First-principles data

Formula	Theory	Remark	Result
P63/mmc PtSn(10-10) on I4/mmm Mn2Au(103)	r2SCAN+rVV10	-	ideal work of separation 2.17 J m⁻²; shortest interatomic distance across the interface 2.61 angstrom; ΔΦ (PtSn relative to Mn<sub>2</sub>Au) 0.07 eV
Ni(111)/InGaSb<sub>2</sub>(100) [zincblende (110)]	r2SCAN+rVV10	this method failed a lab check: work of separation	ideal work of separation 2.00 J m⁻²
β-Al0.25In0.5Ga1.25O3/β-In0.25Ga1.75O3 on β-In0.25Ga1.75O3(−201)	a dielectric-dependent hybrid + SOC	-	electron barrier from β-Al<sub>0.25</sub>In<sub>0.5</sub>Ga<sub>1.25</sub>O<sub>3</sub> into β-In<sub>0.25</sub>Ga<sub>1.75</sub>O<sub>3</sub> -0.087 eV; calculated band gap of β-Al<sub>0.25</sub>In<sub>0.5</sub>Ga<sub>1.25</sub>O<sub>3</sub> 4.630 eV; calculated band gap of β-In<sub>0.25</sub>Ga<sub>1.75</sub>O<sub>3</sub> 4.757 eV
PtCoO<sub>2</sub>(0001)/Ni<sub>2</sub>Si(001)	r2SCAN+rVV10	-	ideal work of separation 5.71 J m⁻²; shortest interatomic distance across the interface 2.28 angstrom; ΔΦ (PtCoO<sub>2</sub> relative to Ni<sub>2</sub>Si) 0.31 eV
SrCaSi(100)/Rb<sub>2</sub>P<sub>3</sub>(001)	r2SCAN+rVV10	-	ideal work of separation 0.63 J m⁻²; shortest interatomic distance across the interface 2.94 angstrom; interface dipole Δ 1.37 eV
F-43m AlAs(111)A on R-3m CdCl2(0001)	r2SCAN+rVV10 with HSE06 band edges	-	hole barrier from AlAs into CdCl<sub>2</sub> 4.30 eV; electron barrier from CdCl<sub>2</sub> into AlAs 1.42 eV
Ag3Sb on 4H-SiC(000-1)	r2SCAN	-	interface energy per unit area 1.88 J m⁻²
YNi<sub>2</sub>(111) on Ba<sub>3</sub>P<sub>2</sub>O<sub>8</sub>(0001)	r2SCAN+rVV10 with HSE06 band edges	this method failed a lab check: a barrier's change between two metals on one substrate	electron barrier height 1.07 eV; hole barrier height 5.98 eV